Simulation summary

Formula; Symmetry; System; Theory; Remark; Result
ordered Ta0.5Nb0.5Se4(100) surface; P422, no. 89; film 11.8 angstroms in thickness; r2SCAN; -; "mean nearest-neighbour distance 2.579 angstrom; slab thickness between the outermost nuclei 9.806 angstrom; shortest interatomic distance 2.479 angstrom"
BaAuBiSe3; P21/m; (001) surface, 9.1 Å film; r2SCAN; doubtful: it includes the strain energy of another functional's geometry; surface energy per unit area 0.28 J/m^2
YBaNO(100) surface; Pca21, no. 29; film 3.6 angstroms in thickness; mBEEF; -; CBM depth below vacuum 1.59 eV
ordered W0.625Mo0.375(10-10) surface; R32, no. 155; film 10.2 angstroms in thickness; r2SCAN+SOC; -; work function φ 4.39 eV
KCdCl3; Imma; O substituting for Cl (4-fold site), 1 in 18; r2SCAN+D3(BJ)-ATM; doubtful: it includes the strain energy of another functional's geometry; substitution energy E_sub 2.16 eV
Ta14MoW; Cmmm; -; r2SCAN; -; average distance from W to its 8 nearest neighbors 2.802 angstrom
Sn5Te7; P-3m1, no. 164; In at the Sn position (site 2 of 3), 1 of 15 replaced; LDA; -; density of states N(E) averaged over approximately E_F ± 0.4 eV 0.497 states/eV per atom
MgYAu4Zn2; R-3m; (11-20) surface, 6.7 Å film; PBEsol; -; work function φ 4.19 eV
AlCuW(0001) surface; P3112, no. 151; film 10.6 angstroms in thickness; rMS-RPBEl; -; work function φ 4.43 eV
L12 Pt3Cr(111) surface; Pm-3m, no. 221; film 8.9 angstroms in thickness; HSE06; doubtful; density of states N(E) averaged over approximately E_F ± 0.2 eV 0.666 states/eV per atom
Ga3PtRu2(110) surface; P4/mmm, no. 123; film 8.6 angstroms in thickness; r2SCAN+rVV10+SOC; -; density of states N(E) averaged over approximately E_F ± 0.2 eV 0.686 states/eV per atom
B-type Sc2O3; C2/m; Pt substituting for Sc (site 3 of 3), 1 in 12; vdW-DF-cx; -; "net μ_spin per cell 1 μB; largest local magnetic moment (spin contribution) 0.537 μB"